Task: estimate the rev-vdW-DF2 result for Co_2 cluster on α-cristobalite SiO₂(101) functionalized with F at 4.9 per nm² (unreacted with the surface) (remark: the same calculation in r2SCAN+rVV10 missed its lab check; the flat form isn't level).
Answer: energy of the heaped or upright form less the flat-lying form 0.14 eV